DFT results

| formula | space group | system | method | remark | result |
|---|---|---|---|---|---|
| Pb7SnSe8 | P-1 | neutral Pb vacancy (site 2 of 4), 32-atom cell | HSE | - | theoretical widest gap near the Fermi level 0.574 eV; theoretical gap between filled and empty levels 0.574 eV |
| monoclinic Zr₂TiMoSe₈ | C2/m | two-dimensional crystal, 2 monolayers | r2SCAN+rVV10 | - | mean distance to the nearest neighbour 2.580 Å; height between the outermost atoms 9.372 Å; mean spacing of the layers 6.140 Å |
| triclinic Ge₅SeS₅ | P1 | - | GGA-PBEsol | - | density 4.648 g/cm³; mean distance to the nearest neighbour 2.531 Å; lattice constant a 6.379 Å; lattice constant b 6.401 Å; lattice constant c 6.440 Å; mean distance from Se to its 5 nearest neighbours 2.680 Å |
| tetragonal Ag₃CuAl₃ | I4mm | (1 1 0) surface plane, 4.2-Å-thick slab | r2SCAN+rVV10 | - | surface energy 1.19 J/m2 |
| tetragonal Sr₄SbAs | P4/mmm | Y atom occupying a Sr lattice site (Y(Sr)), 1-in-16 replacement | WC | - | density of states within about 0.4 eV of the Fermi level 0.862 states/eV per atom |
| monoclinic Mg₂PtAg₃O₆ | C2/m | (1 0 0) surface plane, 7.6-Å-thick slab | GGA-PBEsol | - | surface energy 0.99 J/m2 |
| triclinic Cd₃Zn₅S₅Se₃ | P1 | neutral S-on-Se antisite (S(Se)) (next to 3 Cd and 1 Zn), 32-atom supercell | rev-vdW-DF2 | - | theoretical widest gap near the Fermi level 1.042 eV; theoretical gap between filled and empty levels 1.042 eV |
| rhombohedral Mn₃Fe₄ | R3m | - | PBEsol+DMFT | not the ground state | largest lasting moment of a d shell in the paramagnet 3.044 μB; largest instantaneous moment of a d shell 3.363 μB |
| Pb5Se5S | C2/m | - | r²SCAN | - | theoretical band gap 0.00 eV |
| tetragonal Zr₂Pt₂GaBi | I4̄2d | - | r²SCAN | - | mean electron mass 0.84 m_e |
| monoclinic CdZn₃S₃Se | Cm | neutral S-on-Se antisite (S(Se)), 32-atom supercell | DD-RSH-CAM | - | theoretical widest gap near the Fermi level 3.208 eV; theoretical gap between filled and empty levels 3.208 eV |
| orthorhombic Zr₂AuC | Cmcm | (1 0 0) surface plane, 4.9-Å-thick slab | r²SCAN | - | work function 3.57 eV |
| monoclinic barium metatantalate | C2/m | (0 1 0) surface plane, 7.8-Å-thick slab | HISS+SOC | - | ionization energy 7.85 eV |
| cubic V₆IrGa | Pm3̄ | Li atom occupying a Ga lattice site (Li(Ga)), 1-in-4 replacement | HSE | - | density of states within about 0.4 eV of the Fermi level 0.626 states/eV per atom |
| Zn3GaAl12 | P4/mmm | neutral Zn vacancy (site 1 of 2), 32-atom cell | EV93 | - | density of states within about 0.4 eV of the Fermi level 0.393 states/eV per atom |
| tetragonal LaIr₂Al₂ | P4/nmm | (1 0 0) surface plane, 6.4-Å-thick slab | GGA-PBEsol | - | density of states within about 0.2 eV of the Fermi level 0.589 states/eV per atom |